Simulation summary

Q: What does r2SCAN+rVV10 with HSE06 band edges give for a film of cubic TiN (100) on β-Li3Sb (100), fit 3 (remark: this method failed a lab check: a barrier's change between two metals on one substrate)?
A: The electron barrier is 0.848 eV and the hole barrier is 0.180 eV.

Q: What does r2SCAN with HSE06 band edges give for Ag on CdS(000-1) (remark: this method failed a lab check: a barrier's change between two contacts on one III–V crystal; this method failed a lab check: a barrier's change between two nitrides or other such compounds on Si or Ge)?
A: The electron barrier is 0.257 eV and the hole barrier is 1.91 eV.
In the lab, Ag on CdS shows a Schottky barrier for electrons of 0.56 eV (298 K, vacuum-cleaved surface, photoresponse).

Task: estimate the r2SCAN with HSE06 band edges result for HfSi2 on top of ZnS (001) (remark: this method failed a lab check: a barrier's change between two contacts on one III–V crystal; this method failed a lab check: a barrier's change between two nitrides or other such compounds on Si or Ge).
Answer: electron barrier 1.00 eV and hole barrier 2.36 eV

Q: What does r2SCAN+rVV10 with HSE06 band edges give for a film of hexagonal Hf5Ge3 (10-10) on cubic ZnSe (110) (remark: this method failed a lab check: a barrier's change between two metals on one substrate)?
A: The electron barrier is 0.393 eV and the hole barrier is 1.95 eV.

Task: estimate the r2SCAN with HSE06 band edges result for ZrSi2 on top of GaP (110) (remark: this method failed a lab check: a barrier's change between two contacts on one III–V crystal; this method failed a lab check: a barrier's change between two nitrides or other such compounds on Si or Ge).
Answer: electron barrier 1.17 eV and hole barrier 1.06 eV

Task: estimate the r2SCAN+rVV10 with HSE06 band edges result for Fm-3m Au(100) on I41/amd HfSiO4(110) (remark: this method failed a lab check: a barrier's change between two metals on one substrate).
Answer: electron barrier 2.39 eV and hole barrier 4.90 eV

Task: estimate the r2SCAN+rVV10 with HSE06 band edges result for a film of orthorhombic Mo2C (101) on trigonal Li2ZrF6 (10-11) (remark: this method failed a lab check: a barrier's change between two metals on one substrate).
Answer: electron barrier 1.20 eV and hole barrier 7.78 eV

Q: What does r2SCAN+rVV10 with HSE06 band edges give for a film of hexagonal Zn (0001) on trigonal CaI2 (0001) (remark: this method failed a lab check: a barrier's change between two metals on one substrate)?
A: The electron barrier is 1.28 eV and the hole barrier is 3.00 eV.

Q: What does r2SCAN+rVV10 with HSE06 band edges give for Pm-3m RuAl(110) on F-43m CuI(110) (remark: this method failed a lab check: a barrier's change between two metals on one substrate)?
A: The electron barrier is 1.24 eV and the hole barrier is 1.32 eV.

Task: estimate the r2SCAN+rVV10 with HSE06 band edges result for a film of cubic SrPd2 (110) on orthorhombic CaTiO3 (001) (remark: this method failed a lab check: a barrier's change between two metals on one substrate).
Answer: electron barrier 0.200 eV and hole barrier 3.73 eV

Q: What does r2SCAN+rVV10 with HSE06 band edges give for a film of body-centered cubic W (110) on cubic SrTiO3 (110) (remark: this method failed a lab check: a barrier's change between two metals on one substrate)?
A: The electron barrier is 0.138 eV and the hole barrier is 3.20 eV.

Q: What does r2SCAN with HSE06 band edges give for Pt2Si on top of Si (001)?
A: The electron barrier is 0.571 eV and the hole barrier is 0.548 eV.
Experiment gives Pt2Si on Si a Schottky barrier for electrons of 0.78 eV ((100) face, n-type).

Q: What does r2SCAN+rVV10 with HSE06 band edges give for a film of cubic TbHg (110) on hexagonal AlN (11-20) (remark: this method failed a lab check: a barrier's change between two metals on one substrate; 4f levels left out)?
A: The electron barrier is 2.65 eV and the hole barrier is 3.00 eV.

Q: What does r2SCAN+rVV10 with HSE06 band edges give for a film of cubic YB6 (110) on B1 MgO (100), fit 2 (remark: this method failed a lab check: a barrier's change between two metals on one substrate)?
A: The electron barrier is 2.69 eV and the hole barrier is 4.00 eV.

Task: estimate the r2SCAN+rVV10 with HSE06 band edges result for a film of cubic Laves phase MgCu2 (111) on cubic CaSe (100) (remark: this method failed a lab check: a barrier's change between two metals on one substrate).
Answer: electron barrier 0.816 eV and hole barrier 2.03 eV

Q: What does r2SCAN+rVV10 with HSE06 band edges give for a film of CsCl-type TiTc (100) on cubic CaTe (100) (remark: this method failed a lab check: a barrier's change between two metals on one substrate)?
A: The electron barrier is 0.314 eV and the hole barrier is 1.71 eV.